Simulation summary

When Si3CO8 [C2] is calculated with r²SCAN, the static dielectric constant κ is 3.9. When Zn₂FeMnY₄C₂ [I4/mmm, no. 139] is calculated with r²SCAN, the theoretical Eg is 0.00 eV. When ZnHg₂Mg₂S₅ [R3m, no. 160] (-2.25% biaxial strain in the (11-20) plane) is calculated with HSE06, the theoretical Eg is 1.49 eV. When AlZnMgCa [F4̄3m, no. 216] (at 4.5 GPa) is calculated with OFR2, the cell volume per atom is 19.0 Å³/atom. We ran HSE06 on TlFrIBr [P2/m, no. 10] and found that its formation energy is -1.31 eV per atom. When Al3PAs2 [Pmm2] (on the lattice of Ga3PAs2) is calculated with LDA, the theoretical Eg is 1.30 eV. When magnesium nitride [R3̄c, no. 167] is calculated with LDA (VWN), the theoretical smallest direct gap is 1.367 eV. In experiments on Mg3N2 (anti-bixbyite, Ia-3), the band gap is 2.8 eV. When CaMg2Se3 [Immm] is calculated with HSE06, the formation energy is -1.64 eV per atom. When Al₄N₃P [P3m1, no. 156] (at 3 GPa) is calculated with PET-OMAD-S (machine-learned potential), the cell volume per atom is 12.2 Å³/atom. When AgRb₃I₂ [Immm, no. 71] is calculated with PET-MAD-S 1.6 (machine-learned potential), the formation energy is -1.15 eV per atom. When AgRh₂La₂ [P2/m, no. 10] is calculated with PBEsol, the theoretical Eg is 0.00 eV. We ran LDA on GaAl2N2Sb [P21] and found that its harmonic average of the effective mass of holes over crystal directions is 0.417 mₑ. We ran HSE06 on Pd₂V [Immm, no. 71] (-2.4% uniaxial strain along [001]) and found that its theoretical Eg is 0.00 eV. When ScSbO₄ [Cmmm, no. 65] (-1.6% uniaxial strain along [010]) is calculated with r²SCAN, the longest Sb bond length in the first coordination shell is 2.025 Å and the average lateral strain is 0.183 %. When ordered ZnTe₀.₈₇₅S₀.₁₂₅ [P3m1, no. 156] is calculated with r²SCAN, the density is 5.498 g/cc, the average nearest-neighbor distance is 2.549 Å, the unit-cell edge length a is 8.503 Å, the lattice parameter c is 6.987 Å, the average distance from S to its 4 nearest neighbors is 2.401 Å and the average distance from Te to its 4 nearest neighbors is 2.642 Å. We ran HSE06 on AuRhNb₆ [Pm3̄, no. 200] (remark: doubtful: it includes the strain energy of another functional's geometry) and found that its mixing energy relative to Nb₃Rh and Nb₃Au in the Pm3̄n structure is 3.446 meV atom⁻¹. We ran LDA on InAl₃P₃As [Pmm2, no. 25] and found that its cell volume per atom is 21.7 Å³/atom. We ran HSE06 on delta-Ni₂Al₃ (-2% uniaxial strain along [11-20]) and found that its lowest optical phonon frequency at Γ (imaginary shown as negative) is 204.5 1/cm. When GaB₃Sb₂As₂ [Cm, no. 8] (-1% uniaxial strain along [010]) is calculated with PET-OMAD-S (machine-learned potential), the cell volume per atom is 17.6 Å³/atom. When Ga₂PtRh₃ [P2/m, no. 10] is calculated with MACE-MPA-0 (machine-learned potential), the VRH shear modulus G is 72.74 GPa, the modulus of elasticity (Hill average) is 195.3 GPa, the Hill-averaged Poisson ratio is 0.342, the longitudinal wave speed cL in a polycrystal is 4.945 km s⁻¹, the speed of sound (shear waves, polycrystal) is 2.421 km s⁻¹ and the Debye temperature ΘD from the average sound velocity is 333.2 K. We ran HSE06 on Nb₄Zr [R3̄m, no. 166] and found that its DOS near EF (about ±0.2 eV) is 1.149 states/eV per atom, its VRH shear modulus G is 32.87 GPa, its modulus of elasticity (Hill average) is 92.06 GPa, its single-crystal elastic constant C11 is 197.8 GPa, its single-crystal elastic constant C12 is 145.2 GPa and its single-crystal elastic constant C13 is 127.2 GPa. When PbCdSSe [P3m1, no. 156] is calculated with r2SCAN+rVV10, the cell volume per atom is 30.9 Å³/atom. When zinc-blende CdS [F-43m] (-1% biaxial strain in the (110) plane) is calculated with r²SCAN, the strain energy per atom is 1.609 meV atom⁻¹ and the average of the two in-plane principal stresses (tension taken as positive) is -0.866 GPa. We ran r2SCAN+rVV10 on PtCuW₂ [Pmmm, no. 47] and found that its cell volume per atom is 14.4 Å³/atom.